Simulation summary

| Compound | Case | Theory | Remark | Solute binding energy relative to a substitutional site in bulk NiAl, negative if bound [eV] |
|---|---|---|---|---|
| S substituting for Ni at the Σ5 (310)[001] symmetric tilt grain boundary in NiAl with the CsCl structure | solute swapped for a Ni atom 1.4 Å from the plane of the boundary, one per 0.78 nm² of boundary area | DFT-r2SCAN | not checked against measurements | -0.93 |